DFT results

Within PBEsol, Ti2Ga in Cmcm, No. 63 is found to have a density of electronic states g(E) within roughly 0.4 eV on either side of the Fermi level of 1.047 states/eV per atom.
Within HSEsol, the YWN3 (100) surface in Ama2, No. 40 (3.7 Å film) is found to have a theoretical bandgap of 2.34 eV.
Within r²SCAN+D3(BJ), a germanium-for-nitrogen substitution (Ge_N) in LiBeN in P21/c, No. 14 (1 in 16) is found to have a M_tot per cell of 1 μB and a maximum atom-resolved spin moment of 0.180 μB.
Within r2SCAN, a (110) film of MnFe3PtPd (about 8 Å thick (on the ordered crystal's own axes), with Cr for the outermost Mn) (remark: doubtful) is found to have an electron work function of 4.82 eV.
A vanadium-for-tungsten substitution (site 1 of 5) in TaW5Mo in Fmm2, No. 42 (20% V) was studied in PBEsol, where its density of electronic states g(E) within roughly 0.4 eV on either side of the Fermi level equals 0.558 states/eV per atom.
Within SCAN, the ordered ZnS0.5Te0.5 (11-20) surface in R3m, No. 160 (4.0 Å film) (remark: doubtful: it includes the strain energy of another functional's geometry) is found to have a γ_surf of 0.24 J/m2.
the ordered CdS0.4Se0.6 (100) surface in C2, No. 5 (14.2 Å film) was studied in LDA, where its electron affinity equals 5.14 eV.
the Ag5Cu4 (10-10) surface in P31m, No. 157 (8.3 Å film) was studied in LDA, where its electron work function equals 4.65 eV.
A neutral Al-on-Ru antisite (next to 8 Al) in TiRu3Al2 in P4/mmm (24-atom cell) was studied in AM05, where its density of electronic states g(E) within roughly 0.4 eV on either side of the Fermi level equals 0.454 states/eV per atom.
the ScTa4Fe5 (110) surface in P4/mmm, No. 123 (8.6 Å film) was studied in HSE06, where its theoretical bandgap equals 0.00 eV.
Ta3W in R-3m was studied in TM, where its density of electronic states g(E) within roughly 0.2 eV on either side of the Fermi level equals 1.037 states/eV per atom and its mean Fermi velocity ⟨v_F⟩ equals 5.709 10⁵ m/s.
ScPtAgZn in F-43m, No. 216 was studied in MACE-MPA-0 (machine-learned potential), where its VRH shear modulus G equals 14.19 GPa, its modulus of elasticity (Hill average) equals 40.74 GPa, its second-order elastic constant C11 equals 105.1 GPa, its second-order elastic constant C12 equals 104.3 GPa, its second-order elastic constant C44 equals 45.48 GPa and its Hill-averaged Poisson ratio equals 0.435.
Mg2Zn3Ga4 in Fmmm was studied in HISS, where its theoretical bandgap equals 0.00 eV.
A neutral Cu vacancy in Co4NiCu in P-6 (36-atom cell) was studied in r2SCAN, where its density of electronic states g(E) within roughly 0.4 eV on either side of the Fermi level equals 0.820 states/eV per atom, its DOS spin polarization near E_F equals -65.83 % and its maximum atom-resolved spin moment equals 2.021 μB.
Within HSE06, a sheet of HfZrPtSe6 in Cm, No. 8 (1 layer) is found to have a theoretical bandgap of 1.31 eV.
the Mg2Pt (101) surface in I4/mcm, No. 140 (10.5 Å film) was studied in rMS-RPBEl (remark: doubtful: it includes the strain energy of another functional's geometry), where its γ_surf equals 1.21 J/m2.